the gas-phase dissociative electron attachment e⁻ + GeMe2Br → GeMe2 + Br⁻ was studied in B2GP-PLYP-D3(BJ)//ωB97X-D3(BJ) (remark: not checked against measurements; a structure keeps a stray imaginary mode), where its reaction threshold energy from thermochemistry at 0 K equals -0.64 eV.
Within r2SCAN meta-GGA, a C-on-Si substitution paired with a Hf-on-Si substitution in low quartz (SiO2) (charge +1, C1 symmetry) is found to have a mean separation of the defect's carbon atom from 2 neighbouring oxygen atoms of 1.268 Å and a total spin magnetic moment of 1 Bohr magnetons.
F on O's site next to a vacancy of La in hexagonal La2O3 (P-3m1) (in its lowest form at each charge) was studied in DD-r²SCAN (remark: not checked against measurements), where its charge-state transition level (-4/-3) referenced to the VBM equals 5.83 eV, its pressure dependence of the (-3/-4) level above EV, d(ET − EV)/dP equals 22 meV/GPa and its shift per unit pressure of the (-3/-4) trap depth measured from the conduction band edge, EC − ET equals -19 meV/GPa.
the reaction Al(CH3)* → Al* + CH3* on Al-terminated γ-TiAl(110) was studied in harmonic transition-state theory on RPBE//rev-vdW-DF2 (remark: may include the slab's own magnetism), where its 200 °C forward rate constant, log10(k/s⁻¹) equals -1.2, its 300 °C forward rate constant, log10(k/s⁻¹) equals 1.1, its 400 °C forward rate constant, log10(k/s⁻¹) equals 2.8 and its common logarithm of the rate constant of the back reaction in s⁻¹ per site, at 300 °C and unit coverages equals 10.7.
An O atom (neighbours Ga at 1.89 Å (which has 5 O), Ga at 1.93 Å (5 O), In at 2.05 Å (4 O); 3.0 Å from the defect) at an O vacancy holding two H (charge 0; as two H on metals; the missing O was bonded to 1 In and 2 Ga; nearest metals Ga at 1.9 Å, In at 2.4 Å, In at 3.1 Å, Ga at 3.3 Å and Ga at 3.4 Å) in amorphous In-Ga oxide (In:Ga = 1:2) was studied in r2SCAN meta-GGA (remark: such values missed their lab check; a learned potential made the glass; includes a lasting rearrangement of the glass), where its C_Q(¹⁷O) equals 3.17 MHz and its electric-field-gradient (EFG) asymmetry η equals 0.42.
one added water molecule (whole or as two hydroxyls) in amorphous InGaZnO4 (cooled at 270 K/ps) (at a site beside a void where it rests at charge 0 as two hydroxyls, with O bonded to Ga at 1.99 Å, Zn at 2.02 Å, Zn at 2.03 Å, and O bonded to Ga at 2.03 Å, In at 2.26 Å, In at 2.46 Å, Fermi level at the conduction band minimum, against water vapour) was studied in DD-PBE0 (remark: a learned potential made the glass; not checked against measurements, and a related check on crystals missed; without dispersion; one site in one model), where its E_f (q = 0) equals -1.39 eV.
Within scalar-relativistic LDA, the lithium–aluminum neutral-atom pair in isolation (lowest electronic state found, relative to the separate atoms) (remark: not checked against measurements) is found to have an interatomic potential at 0.05 Å of 8102.5 eV, an interatomic potential at 0.07 Å of 5201.1 eV, an interatomic potential at 0.1 Å of 3123.8 eV, an interatomic potential at 0.125 Å of 2204.0 eV, an interatomic potential at 0.15 Å of 1624.5 eV and an interatomic potential at 0.2 Å of 970.4 eV.
One H2 molecule in TiO2 (amorphous) (at one cell's bottleneck, in a ring of 5 Ti and 5 O atoms, centred 1.64 Å from the nearest atom of the undisturbed glass, closest contact H to O 1.85 Å) was studied in PBE0-D3(BJ) on r²SCAN+rVV10 geometries (remark: not checked against measurements; a learned potential made the glass; for the intact gas, which may also react with the glass; a lower path may be missing), where its activation energy of permeability (peak of the lowest-barrier path across the glass, gas-phase reference) equals 1.57 eV and its Ea for diffusion (highest transition state on the easiest route through the glass vs. the most stable site) equals 1.59 eV.
Within r²SCAN on r²SCAN+rVV10 geometries, a Cl atom (in Cl3Si; bonded to Si) of reacted SiCl4 (split into Cl3Si (on Hf and O) and Cl (on Hf)) on monoclinic HfO2(-111) hydroxylated to 2.3 bridged and 2.3 terminal OH groups/nm² (coverage 0.76 per nm²) (remark: other products may be lower) is found to have a ground-state q_Bader(Cl) of -0.74 e, a final-state Bader charge of Cl, including the core-hole charge of 0.04 e and a number of electrons gained by the adsorbate on core-hole formation from Bader analysis, which overestimates the charge transfer of 0.17.
Cl at the asymmetric 52.2° grain boundary (3 -4 0)/(2 -11 10) (Σ75) in bcc Mo (lowest arrangement found, 5.37 solute atoms per nm²) was studied in LAK + Landauer transport (remark: the same calculation in r2SCAN missed its lab check on pure metals' clean boundaries; the solute changed the boundary's structure; a lower structure may exist; may not be converged), where its increase in resistance-area product over the clean boundary equals 0.57 fΩ m², its areal resistance equals 1.57 fΩ m², its average reflection probability R for electrons incident from the (3 -4 0) grain equals 64.3 %, its average reflection probability R for electrons incident from the (2 -11 10) grain equals 63.8 % and its Landauer conductance per unit area equals 0.4084 ×10¹⁵ S/m².
The (110) surface of CoSi (P213) (outer planes as cut: CoSi/Co/Co/CoSi at depths of 0.0/0.7/0.9/1.6 Å) was studied in optB88-vdW//rev-vdW-DF2 (remark: not checked against measurements), where its E_surf (at mid-range chemical potentials) equals 2.6 J m-2.
B_Si in NiSi(111) (Ni/Si-terminated, site depth 4.9 Å) (axes b < a < c) was studied in rev-vdW-DF2 (remark: this method missed its lab check on pure metals), where its B-on-Si defect formation energy E_f (chemical potentials: gas-phase BH3 − 3/2 H2 for B, elemental solid for Si) equals 0.26 eV.
Within HSE06-D3(BJ)//r²SCAN+rVV10, the reaction MoOF3* + H2 → MoHOF2* + HF on β-Si3N4(0001) with 6.0 OH and 6.0 NH per nm², carrying the product of O-H* + MoOF4 → O-MoOF3* + HF (1.50 nm² cell) (remark: not checked against measurements; the precursor's own reaction is doubtful; the slab has a lower form) is found to have an Ea from the adsorbed state of 1.61 eV, a transition-state energy relative to the separated reactants of 1.49 eV, a reaction energy from the separated reactants to the adsorbed products of 0.63 eV, an energy of the separated products relative to the separated reactants of 1.20 eV, an energy of the separated products relative to the separated reactants, with surface annealing of 1.14 eV and a desorption energy of the gaseous by-product of 0.57 eV.
Within r²SCAN+rVV10, a surface O atom (bonded to 2 Al, and to Al of the adsorbate; level with the adsorbate-free surface's top heavy atom) beside intact adsorbed AlMe2Cl on clean amorphous Al2O3 (coverage 0.90 per nm²) (remark: one small patch, and a learned potential made the glass; at best metastable, as a reacted form is lower) is found to have a shortest O–Al bond length of 1.76 Å, a longest O–Al bond of 1.85 Å and an oxygen–aluminum bond distance to the adsorbate of 1.81 Å.
Within HSE06 hybrid DFT, a Cr interstitial in diamond cubic Si (in its lowest form at each charge) is found to have a formation enthalpy change ΔHf of the defect (q = +1, EF = E_VBM) at -1.5% hydrostatic volumetric strain of 83 meV, a formation enthalpy change ΔHf of the defect (q = +1, EF = E_VBM) at +1.5% hydrostatic volumetric strain of -80 meV, a formation energy at -2% (001) biaxial strain relative to the unstrained crystal, charge state +1, Fermi level at the valence band maximum of 233 meV, a formation energy at +2% (001) biaxial strain relative to the unstrained crystal, charge state +1, Fermi level at the valence band maximum of 33 meV, a ΔEf (q = +1, EF = E_VBM) at -1% strain under uniaxial stress along [110] of 105 meV and a ΔEf (q = +1, EF = E_VBM) at +1% strain under uniaxial stress along [110] of 7 meV.
ZrAl (#63) (0.2 at.% excess Al) was studied in r²SCAN + dilute-defect thermodynamics (remark: this method missed its lab check on diffusion in compounds; a lower path may exist), where its effective activation energy for divacancy-mediated diffusion along the c axis at 300 °C (formation + migration) equals 5.56 eV.